Computed values

## Fe7Co2 (P-3m1)
r²SCAN with spin-orbit coupling, self-consistent results
self-consistent anisotropy constant K in r2SCAN: 0.22 MJ/m³
self-consistent anisotropy energy per magnetic atom in r2SCAN: 0.0158 meV

## NiRh (P4/mmm)
r²SCAN with spin-orbit coupling, self-consistent results
self-consistent anisotropy constant K in r2SCAN: 3.58 MJ/m³
self-consistent anisotropy energy per magnetic atom in r2SCAN: 0.278 meV